Calculated properties

hydrogenated amorphous silicon carbonitride (SiCN:H) with 21% H (modelled as Si46N32C26H28), reaction Si-C + HF → Si-F + H-C of one molecule with one Si-C bond, at one 1.96 Å bond picked for a low transition state, with the attacked Si bonded to 1 N and 3 C, and the leaving C to 4 Si at angles of 85°, 110° and 132° to the bond by r²SCAN+rVV10 (remark: not checked against measurements; the glass is a bond-switching model; this glass's gap and easiest reactions may be those of defects) -> ΔE(free molecule + empty glass → pre-reaction complex) -0.79 eV
Si$_{36}$O$_{75}$H$_{6}$ model of amorphous SiO$_{2}$ with a 1:6 OH-to-Si ratio, reaction Si-O + H2O → Si-OH + H-O of one molecule with one Si-O bond, single typical site: bond length 1.61 Å, Si under attack with 4 O neighbors, departing O with 2 Si neighbors and a bond angle of 171° by r²SCAN on r²SCAN+rVV10 geometries (remark: not checked against measurements; the glass is a bond-switching model) -> ΔE(free molecule + empty glass → pre-reaction complex) -0.26 eV
low-k organosilicate glass (SiCOH) with a 2:3 CH3:Si ratio (Si$_{27}$C$_{18}$O$_{45}$H$_{54}$ supercell), reaction Si-O + H2 → Si-H + H-O of one molecule with one Si-O bond, attack at the Si of one SiO3C1 unit, 1.64 Å bond picked for low saddle-point energy, leaving O shared by 2 Si with a bridging angle of 127° by r²SCAN+rVV10 (remark: not checked against measurements; the glass is a bond-switching model) -> ΔE(free molecule + empty glass → pre-reaction complex) 0.06 eV
hydrogenated amorphous silicon carbonitride (SiCN:H) with 39% H (modelled as Si36N22C28H54), reaction Si-H + H2O → Si-OH + H2 of one molecule with one Si-H bond, at one 1.48 Å bond picked for a low product, with the attacked Si bonded to 2 H, 1 N and 1 C, and the leaving H to 1 Si by PBE0-D3(BJ) on r²SCAN+rVV10 geometries (remark: not checked against measurements; the glass is a bond-switching model) -> ΔE(free molecule + empty glass → pre-reaction complex) -0.36 eV
amorphous Si4O5N2, reaction Si-O + H2O → Si-OH + H-O of one molecule with one Si-O bond, at one 1.67 Å bond picked for a low product, with the attacked Si bonded to 3 O and 1 N, and the leaving O to 2 Si at an angle of 91° to the bond by rev-vdW-DF2 on r²SCAN+rVV10 geometries (remark: not checked against measurements; a learned potential made the glass) -> ΔE(free molecule + empty glass → pre-reaction complex) -0.56 eV
Si$_{40}$C$_{44}$H$_{60}$ model of a-SiC:H at 42 at% H, reaction Si-Si + NH3 → Si-NH2 + H-Si of one molecule with one Si-Si bond, local environment of one typical 2.31 Å bond: 1 H, 2 C and 1 Si around the attacked Si, 2 C and 2 Si around the departing Si, with angles of 103°, 113° and 114° to the bond at the latter by rev-vdW-DF2 on r²SCAN+rVV10 geometries (remark: not checked against measurements; the glass is a bond-switching model) -> ΔE(free molecule + empty glass → pre-reaction complex) 0.02 eV
borophosphosilicate glass with a 3:2:14 molar ratio of boron to phosphorus to silicon (model composition Si$_{28}$B$_{6}$P$_{4}$O$_{75}$), reaction Si-O + HF → Si-F + H-O of one molecule with one Si-O bond, for cleavage of one 1.61 Å bond chosen for its low final-state energy, with attack on Si bound to 4 O and the leaving-group O joining 1 B and 1 Si at 130° by r²SCAN+rVV10 (remark: not checked against measurements; the glass is a bond-switching model) -> ΔE(free molecule + empty glass → pre-reaction complex) -0.34 eV
SiO$_{2}$ in the amorphous state, reaction Si-O + H2S → Si-SH + H-O of one molecule with one Si-O bond, one bond selected for low E$_{TS}$, r = 1.64 Å, CN(attacked Si) = 4 O, CN(leaving O) = 2 Si, θ(Si–O–Si) = 128° by rev-vdW-DF2 on r²SCAN+rVV10 geometries (remark: not checked against measurements; a learned potential made the glass) -> ΔE(free molecule + empty glass → pre-reaction complex) -0.31 eV
Zr$_{2}$Al$_{2}$O$_{7}$ in the amorphous state, reaction Al-O + NH3 → Al-NH2 + H-O of one molecule with one Al-O bond, for cleavage of one typical Al–O bond of length 1.78 Å, Al center bound to 5 O, departing O bound to 2 Al and 1 Zr, angles at O of 95° and 136° to the bond by r²SCAN+rVV10 (remark: not checked against measurements; a learned potential made the glass; other bonds change too; the search is unsure in glasses with a metal; includes a lasting rearrangement of the glass) -> ΔE(free molecule + empty glass → pre-reaction complex) 1.62 eV
silicon-rich hydrogenated amorphous silicon nitride (SiN:H) with 13% H (modelled as Si52N56H16), reaction Si-N + H2 → Si-H + H-N of one molecule with one Si-N bond, at one 1.79 Å bond picked for a low transition state, with the attacked Si bonded to 2 N and 2 Si, and the leaving N to 3 Si at angles of 112° and 115° to the bond by r²SCAN+rVV10 (remark: not checked against measurements; the glass is a bond-switching model) -> ΔE(free molecule + empty glass → pre-reaction complex) 0.23 eV
Na$_{2}$Si$_{2}$O$_{5}$ in the amorphous state, reaction Na-O + H2O → Na-OH + H-O of one molecule with one Na-O bond, one representative site: d(Na–O) = 2.23 Å, attacked Na neighbors 5 O, leaving O neighbors 1 Si + 3 Na, ∠Na–O–X = 97°, 97°, 134° from this bond by rev-vdW-DF2 on r²SCAN+rVV10 geometries (remark: not checked against measurements; a learned potential made the glass; other bonds change too; the search is unsure in glasses with a metal) -> ΔE(free molecule + empty glass → pre-reaction complex) -0.82 eV
Hf$_{2}$Si$_{2}$O$_{5}$N$_{2}$ in the amorphous state, reaction Hf-N + H2O → Hf-OH + H-N of one molecule with one Hf-N bond, single representative bond, d(Hf–N) = 2.08 Å, attacked Hf bonded to 5 O + 2 N, leaving N to 1 Si + 2 Hf at 106° and 122° from the bond by PBE0-D3(BJ) on r²SCAN+rVV10 geometries (remark: not checked against measurements; a learned potential made the glass; other bonds change too; the search is unsure in glasses with a metal) -> ΔE(free molecule + empty glass → pre-reaction complex) -0.81 eV
organosilicate glass (SiCOH) with CH3/Si = 1/3 (Si$_{30}$C$_{10}$O$_{55}$H$_{30}$ model), reaction Si-O + H2 → Si-H + H-O of one molecule with one Si-O bond, at one 1.63 Å bond in a bridge with Si–O–Si angle 145°, chosen for an energetically low product, nearest neighbours 3 O and 1 C for the attacked Si and 2 Si for the leaving O by rev-vdW-DF2 on r²SCAN+rVV10 geometries (remark: not checked against measurements; the glass is a bond-switching model) -> ΔE(free molecule + empty glass → pre-reaction complex) -0.06 eV
hydrogenated amorphous silicon nitride (SiN:H) with 20% H (modelled as Si44N62H26), reaction Si-H + H2 → Si-H + H2 of one molecule with one Si-H bond, at one 1.45 Å bond picked as typical, with the attacked Si bonded to 1 H and 3 N, and the leaving H to 1 Si by PBE0-D3(BJ) on r²SCAN+rVV10 geometries (remark: not checked against measurements; the glass is a bond-switching model) -> ΔE(free molecule + empty glass → pre-reaction complex) 0.43 eV
carbon-bridged OSG (SiCOH) with bridging CH$_{2}$:O = 1:3 (model Si$_{32}$C$_{16}$O$_{48}$H$_{32}$), reaction Si-O + H2O → Si-OH + H-O of one molecule with one Si-O bond, one bond selected for low E$_{TS}$, r = 1.63 Å, CN(attacked Si) = 4 O, CN(leaving O) = 2 Si, θ(Si–O–Si) = 134° by PBE0-D3(BJ) on r²SCAN+rVV10 geometries (remark: not checked against measurements; the glass is a bond-switching model) -> ΔE(free molecule + empty glass → pre-reaction complex) -0.51 eV
Al$_{3}$O$_{3}$N in the amorphous state, reaction Al-N + H2O → Al-OH + H-N of one molecule with one Al-N bond, scission of one typical 1.82 Å bond, first shell of attacked Al: 2 O + 2 N, of departing N: 4 Al, Al–N–Al angles involving this bond 106°, 115° and 127° by rev-vdW-DF2 on r²SCAN+rVV10 geometries (remark: not checked against measurements; a learned potential made the glass; other bonds change too; the search is unsure in glasses with a metal) -> ΔE(free molecule + empty glass → pre-reaction complex) 0.50 eV
amorphous SiBCN with 8 at.% H (Si$_{28}$B$_{24}$N$_{54}$C$_{8}$H$_{10}$ model), reaction Si-N + HF → Si-F + H-N of one molecule with one Si-N bond, attack on Si bonded to 4 N, cleaving one typical 1.78 Å bond to N that links 3 Si, at 111° and 122° to that bond by PBE0-D3(BJ) on r²SCAN+rVV10 geometries (remark: not checked against measurements; the glass is a bond-switching model; this glass's gap and easiest reactions may be those of defects) -> ΔE(free molecule + empty glass → pre-reaction complex) -0.38 eV
HfSiO$_{4}$ in the amorphous state, reaction Si-O + H2 → Si-H + H-O of one molecule with one Si-O bond, single typical site: bond length 1.61 Å, Si under attack with 4 O neighbors, departing O with 2 Si neighbors and a bond angle of 136° by r²SCAN+rVV10 (remark: not checked against measurements; a learned potential made the glass; the search is unsure in glasses with a metal) -> ΔE(free molecule + empty glass → pre-reaction complex) -0.04 eV
HfO$_{2}$ in the amorphous state, reaction Hf-O + H2O → Hf-OH + H-O of one molecule with one Hf-O bond, one representative scissile bond (2.2 Å), attacked Hf centre bound to 6 O, leaving-group O bound to 4 Hf at 99°, 102° and 105° to the scissile bond by r²SCAN on r²SCAN+rVV10 geometries (remark: not checked against measurements; a learned potential made the glass; other bonds change too; the search is unsure in glasses with a metal) -> ΔE(free molecule + empty glass → pre-reaction complex) -1.03 eV
phosphosilicate glass (PSG) with P:Si = 1:8 (Si$_{32}$P$_{4}$O$_{74}$ model), reaction P=O + HF → P(F)-OH of one molecule with one P=O bond, at one 1.46 Å bond picked as typical, with the attacked P bonded to 4 O, and the double bond's O to 1 P by rev-vdW-DF2 on r²SCAN+rVV10 geometries (remark: not checked against measurements; the glass is a bond-switching model) -> ΔE(free molecule + empty glass → pre-reaction complex) -0.48 eV
amorphous SiOCN with 11 at.% H (Si$_{40}$O$_{40}$N$_{18}$C$_{10}$H$_{14}$ model), reaction Si-N + NH3 → Si-NH2 + H-N of one molecule with one Si-N bond, one representative bond, length 1.77 Å, reacting Si center with 1 O and 3 N neighbors, departing N with 3 Si at 119° and 122° relative to the bond by rev-vdW-DF2 on r²SCAN+rVV10 geometries (remark: not checked against measurements; the glass is a bond-switching model) -> ΔE(free molecule + empty glass → pre-reaction complex) -0.45 eV
TiO$_{2}$ in the amorphous state, reaction Ti-O + H2 → Ti-H + H-O of one molecule with one Ti-O bond, attack on Ti bonded to 6 O, cleaving one typical 1.92 Å bond to O that links 3 Ti, at 97° and 155° to that bond by r²SCAN+rVV10 (remark: not checked against measurements; a learned potential made the glass; other bonds change too; the search is unsure in glasses with a metal) -> ΔE(free molecule + empty glass → pre-reaction complex) 0.68 eV
Al$_{2}$SiO$_{5}$ in the amorphous state, reaction Si-O + NH3 → Si-NH2 + H-O of one molecule with one Si-O bond, single reaction site chosen for low E$_{product}$, 1.6 Å bond, first shell of attacked Si: 4 O, of leaving O: 1 Si and 1 Al, θ(Si–O–Al) = 156° by r²SCAN+rVV10 (remark: not checked against measurements; a learned potential made the glass; other bonds change too; the search is unsure in glasses with a metal) -> ΔE(free molecule + empty glass → pre-reaction complex) -1.32 eV
GeO$_{2}$ in the amorphous state, reaction Ge-O + H2O → Ge-OH + H-O of one molecule with one Ge-O bond, single typical site: bond length 1.75 Å, Ge under attack with 4 O neighbors, departing O with 2 Ge neighbors and a bond angle of 122° by r²SCAN+rVV10 (remark: not checked against measurements; a learned potential made the glass; other bonds change too) -> ΔE(free molecule + empty glass → pre-reaction complex) -0.62 eV
amorphous SiO_x network with stoichiometry x = 1.5 (represented by Si$_{44}$O$_{66}$), reaction Si-O + HF → Si-F + H-O of one molecule with one Si-O bond, at one 1.65 Å bond picked for a low product, with the attacked Si bonded to 2 O and 2 Si, and the leaving O to 2 Si at an angle of 153° to the bond by r²SCAN+rVV10 (remark: not checked against measurements; the glass is a bond-switching model) -> ΔE(free molecule + empty glass → pre-reaction complex) -0.43 eV
HfAl$_{2}$O$_{5}$ in the amorphous state, reaction Al-O + H2O → Al-OH + H-O of one molecule with one Al-O bond, one scissile bond of 1.73 Å chosen for a low-energy transition state and product, 4 O around the attacked Al, 3 Al around the leaving O at 116° and 125° to the scissile bond by r²SCAN on r²SCAN+rVV10 geometries (remark: not checked against measurements; a learned potential made the glass; the search is unsure in glasses with a metal) -> ΔE(free molecule + empty glass → pre-reaction complex) 0.25 eV
a-C:H with 36 at.% H (modeled as C$_{96}$H$_{54}$), reaction C=C + HF → C(F)-CH of one molecule with one C=C bond, at one 1.34 Å bond picked as typical, with the attacked C bonded to 3 C, and the double bond's other C to 1 H and 2 C at angles of 118° and 118° to the bond by rev-vdW-DF2 on r²SCAN+rVV10 geometries (remark: not checked against measurements; the glass is a bond-switching model) -> ΔE(free molecule + empty glass → pre-reaction complex) 1.11 eV
amorphous SiO_x network with stoichiometry x = 1.75 (represented by Si$_{40}$O$_{70}$), reaction Si-O + H2O → Si-OH + H-O of one molecule with one Si-O bond, single typical site: bond length 1.62 Å, Si under attack with 4 O neighbors, departing O with 2 Si neighbors and a bond angle of 127° by r²SCAN+rVV10 (remark: not checked against measurements; the glass is a bond-switching model) -> ΔE(free molecule + empty glass → pre-reaction complex) -0.44 eV
methylated silica glass (SiCOH) with equal numbers of methyl groups and Si atoms (simulation cell Si$_{22}$C$_{22}$O$_{33}$H$_{66}$), reaction Si-CH3 + H2 → Si-H + CH4 of one molecule with one Si-CH3 bond, at a typical Si–C linkage of 1.85 Å, target Si bonded to 3 O and 1 C, leaving C to 3 H and 1 Si, with Si–C–X angles of 110°, 111° and 112° by PBE0-D3(BJ) on r²SCAN+rVV10 geometries (remark: not checked against measurements; the glass is a bond-switching model) -> ΔE(free molecule + empty glass → pre-reaction complex) -0.02 eV
SrTiO$_{3}$ in the amorphous state, reaction Ti-O + H2O → Ti-OH + H-O of one molecule with one Ti-O bond, attack on Ti in one TiO5 unit, breaking a representative 1.83 Å bond to O with 2 Ti and 2 Sr neighbors at 90°, 94° and 129° to that bond by r²SCAN+rVV10 (remark: not checked against measurements; a learned potential made the glass; other bonds change too; the search is unsure in glasses with a metal) -> ΔE(free molecule + empty glass → pre-reaction complex) -0.24 eV
Si$_{2}$N$_{2}$O in the amorphous state, reaction Si-N + H2O → Si-OH + H-N of one molecule with one Si-N bond, attack on Si bonded to 4 N, cleaving one typical 1.75 Å bond to N that links 3 Si, at 90° and 151° to that bond by r²SCAN on r²SCAN+rVV10 geometries (remark: not checked against measurements; a learned potential made the glass; other bonds change too) -> ΔE(free molecule + empty glass → pre-reaction complex) 0.30 eV